At the DD-PBE0 on HSE06 geometries level, Si on Zr's site in monoclinic ZrO2 in P21/c (charge +1, spin 1/2, about C1 symmetry) shows a N↑ − N↓ summed over all O atoms of 1.03 electrons, a N↑ − N↓ summed over all Si atoms of 0.00 electrons and a N↑ − N↓ summed over all Zr atoms of -0.03 electrons.

At the DFT-r2SCAN level, orthorhombic BaPd in Cmcm, no. 63 (r2SCAN structure, axes a < c < b) shows a ballistic conductance per unit area across the (001) plane of 0.0974 ×10¹⁵ S/m², a ballistic conductance per unit area across the (100) plane of 0.0603 ×10¹⁵ S/m², a ballistic conductance per unit area across the (010) plane of 0.0640 ×10¹⁵ S/m², a ballistic conductance per unit area across the (110) plane of 0.0615 ×10¹⁵ S/m², a ballistic conductance per unit area across the (101) plane of 0.0871 ×10¹⁵ S/m² and a ballistic conductance per unit area across the (011) plane of 0.0974 ×10¹⁵ S/m².

According to r2SCAN+rVV10, a surface Ga atom (bonded to 4 O; 4.7 Å below the adsorbate-free surface's top heavy atom) beside the adsorbed product of the step O-Mg(C5H5)* + H2O → O-Mg(OH)* + CpH (earlier: MgCp2 binds at O-H and loses Cp as CpH) on amorphous InGaZnO4 with 6.9 OH per nm² (coverage 0.86 per nm²) (remark: one small patch, and a learned potential made the glass; the surface is metastable, as it has a lower form; the product may have lower forms) has a shortest Ga–O bond of 1.87 Å and a longest Ga–O bond length of 1.89 Å.

At the RPBE//rev-vdW-DF2 level, the reaction Hf(NH)I* → Hf(NH)* + I* on Hf/N-terminated HfN(100) (remark: the program warned about an electronic state; close to its periodic image, so may depend on the cell's size) shows an activation barrier relative to the adsorbed reactant of 0.81 eV.

At the transition-state theory on ωB97M-V//r2SCAN+rVV10 level, the reaction O-[C4H12NSi]* + AlMe3 → O-AlMe2* + [C4H12NSi]Me (AlMe3 = trimethylaluminium) at a full inhibitor layer of bis(dimethylamino)dimethylsilane (bound by SiMe2(NMe2)2 + H* → SiC4H12N* + C2H7N; 2.1 per nm²), less one molecule per cell, on a-SiO2 (4.1 OH/nm²) (1.45 nm² cell, gas at 10 Pa) (remark: not checked against measurements; one patch of a glass that a learned potential made; the reference layer relaxed to a lower form; the slab has a lower form; with estimated vibrations) shows a log10 of the forward rate constant from the adsorbed state (s⁻¹) at 250 °C of -7.2.

At the ωB97X-D3(BJ) level, gaseous Ta(NMe2)2⁺ (singlet, cation of: bis(dimethylamido)tantalum) (remark: a ground state's spin is unsure) shows a r(Ta-N) (center to ligand) of 1.891 Å and a ∠N–Ta–N of 123 deg.

According to r2SCAN+rVV10, the reaction [C2H3O2]* + MoF6 → F* + [C2H3O2]MoF5* at a full inhibitor layer of acetic acid (bound by AcOH → C2H3O2* + ½ H2; 5.6 per nm²), less one molecule per cell, on bare TiN(100) slab (1.78 nm² cell) has a transition-state Mo–O distance (reacting atoms) of 2.35 Å, a transition-state F–Ti distance (reacting atoms) of 1.78 Å and a transition-state Mo–F distance (reacting atoms) of 2.99 Å.

According to HSE06 on r2SCAN geometries, an O atom (bonded to 2 In, 1 Ga and 1 Zn; 3.74 Å from the defect) at interstitial H (charge -1; as H on metal; nearest metals In at 1.9 Å, Zn at 2.0 Å, In at 2.0 Å, Ga at 3.2 Å and In at 3.5 Å) in a-InGaZnO (In:Ga:Zn = 4:1:1) (remark: such values missed their lab check; a learned potential made the glass; usually not the lowest form at this charge) has a ¹⁷O QCC (C_Q) of 2.64 MHz.

According to r2SCAN-D4/SMD//B3LYP-D4 with 12 explicit outer waters, the aqueous equilibrium [Ga(H2O)6]³⁺ + C10H12N2O8⁴⁻ ⇌ [Ga(C10H12N2O8)]⁻ + 6 H2O (ligand, in any protonation state: ethylenediaminetetraacetate) (remark: the same calculation in ωB97M-V/SMD missed its lab check; the method's mean absolute error on like measurements is 1.9 log units; a structure keeps a stray imaginary mode) has a log stability constant (log₁₀ K) at 25 °C of 38.0.

According to r2SCAN-D4//ωB97X-D3(BJ), the loss of Cl⁻ from Al(SiH3)Cl2 on gas-phase electron attachment to leave neutral Al(SiH3)Cl (remark: not checked against measurements) has a thermochemical threshold Eth(0 K) of 1.35 eV.

According to ωB97M-V//ωB97X-D3(BJ), the gas-phase dissociative electron attachment e⁻ + Ga(OEt) → Ga⁻ + OEt (remark: not checked against measurements; an atom's spin-orbit lowering may be too small; a structure keeps a stray imaginary mode) has a thermochemical threshold Eth(0 K) of 3.81 eV.

According to ωB97X-D3(BJ), a ligand-exchange intermediate for In(CH3)3(g) + AlH(CH3)2(g) → InH(CH3)2(g) + Al(CH3)3(g) (singlet, with both the old and the new bonds) has an In–C distance (bond broken in the reaction) of 2.44 Å, a bond order (Mayer) of the In–C bond broken on going from reactants to products of 0.40, an Al–H distance (bond broken in the reaction) of 1.76 Å, a bond order (Mayer) of the Al–H bond broken on going from reactants to products of 0.52, a distance between the In and H atoms that become bonded in the reaction of 1.89 Å and a Mayer bond index of the In-H bond that the reaction creates of 0.40.